DFT results

According to transition-state theory on rev-vdW-DF2//r2SCAN+rVV10, MoO2Cl2 adsorbed on a full inhibitor layer of butanethiol (bound by BuSH → C4H9S* + ½ H2; 6.1 per nm²) on bare Co(0001) surface (in-plane cell area 1.47 nm², pressure of the gas 10 Pa) (remark: not checked against measurements; with estimated vibrations) has a log10 θ_eq of the intact molecule at 400 °C, neglecting reactions of -10.0. At the transition-state theory on optB88-vdW//r2SCAN+rVV10 level, butyl(dimethylamino)dimethylsilane adsorbed on methylated amorphous SiO2 with 2.8 Si-CH3/nm² and 1.4 OH/nm² (model of SiOCH) (in-plane cell area 1.45 nm², pressure of the gas 10 Pa) (remark: not checked against measurements; one patch of a glass that a learned potential made; the slab may have a lower form) shows a log10 θ_eq of the intact molecule at 250 °C, neglecting reactions of -3.1. According to transition-state theory on rev-vdW-DF2//r2SCAN+rVV10, tetrakis(dimethylamido)hafnium adsorbed on a full inhibitor layer of trimethoxy(propyl)silane (bound by Si(nPr)(OMe)3 + H* → SiC5H13O2* + CH4O; 1.8 per nm²) on O-terminated TiN(111) with 1 ML O on the sites of the next N layer and H on 1/3 of the O atoms (in-plane cell area 1.62 nm², pressure of the gas 10 Pa) (remark: not checked against measurements; with estimated vibrations) has a log10 θ_eq of the intact molecule at 250 °C, neglecting reactions of -8.4. According to transition-state theory on rev-vdW-DF2//r2SCAN+rVV10, MoO2Cl2 adsorbed on a full inhibitor layer of ethanol (bound by EtOH + OH* → C2H5O* + H2O; 3.4 per nm²) on amorphous WO3 with 4.1 OH per nm² (a model of tungsten's native oxide) (1.46 nm² cell, gas at 10 Pa) (remark: not checked against measurements; one patch of a glass that a learned potential made; with estimated vibrations) has a log10 θ_eq of the intact molecule at 400 °C, neglecting reactions of -8.7. At the transition-state theory on r2SCAN+rVV10 level, tetrakis(ethylmethylamido)hafnium adsorbed on a full inhibitor layer of butanethiol (bound by BuSH → C4H9S* + ½ H2; 6.1 per nm²) on bare Cu(111) surface (in-plane cell area 1.48 nm², pressure of the gas 10 Pa) (remark: not checked against measurements; with estimated vibrations) shows a log10 θ_eq of the intact molecule at 250 °C, neglecting reactions of -11.9. According to transition-state theory on rev-vdW-DF2//r2SCAN+rVV10, (cyclopentadienyl)tris(dimethylamido)hafnium adsorbed on a full inhibitor layer of butanethiol (bound by BuSH → C4H9S* + ½ H2; 5.7 per nm²) on bare Ru(0001) surface (in-plane cell area 1.57 nm², pressure of the gas 10 Pa) (remark: not checked against measurements; with estimated vibrations) has a log10 θ_eq of the intact molecule at 250 °C, neglecting reactions of -10.4. At the transition-state theory on HSE06-D3(BJ)//r2SCAN+rVV10 level, MoO2Cl2 adsorbed on a full inhibitor layer of aniline (bound by aniline → aniline*; 0.9 per nm²) on a-Al2O3 (F coverage: 7.2 nm⁻²) (in-plane cell area 1.11 nm², pressure of the gas 10 Pa) (remark: not checked against measurements; one patch of a glass that a learned potential made; the slab has a lower form; with estimated vibrations) shows a log10 θ_eq of the intact molecule at 400 °C, neglecting reactions of -5.4. According to transition-state theory on rev-vdW-DF2//r2SCAN+rVV10, tricarbonyl(trimethylenemethane)ruthenium adsorbed on a full inhibitor layer of butanethiol (bound by BuSH → C4H9S* + H*; 5.1 per nm²), less one molecule per cell, on bare (001) face of TiSi2 in the C54 structure (Strukturbericht notation) (in-plane cell area 1.57 nm², pressure of the gas 10 Pa) (remark: not checked against measurements; the slab has a lower form; with estimated vibrations) has a log10 θ_eq of the intact molecule at 250 °C, neglecting reactions of -10.0.